{"formula": "MgTl2SnS4", "sg": "I-42m", "xc": "evGW@r2SCAN", "calculated largest gap near EF [eV]": 2.084, "calculated occupied-unoccupied gap [eV]": 2.084}
{"formula": "Sr2Cu2HfSe5", "sg": "C2/m", "case": "Co substituting for Cu, 16.7% Co", "xc": "PBEsol", "net magnetic moment of the simulation cell (spin only) [μB]": 2, "maximum spin magnetic moment on a single atom [μB]": 1.617}
{"formula": "FeAsO4", "sg": "P-1", "case": "neutral missing O atom (site 2 of 4), 36-atom cell, from the pure elements", "xc": "r2SCAN+rVV10", "remark": "doubtful: it includes the strain energy of another functional's geometry", "formation energy [eV]": 2.70}
{"formula": "Fe3PdPt3Ni2", "sg": "Cm", "xc": "PBEsol", "total magnetic moment per atom [μB/atom]": 1.25}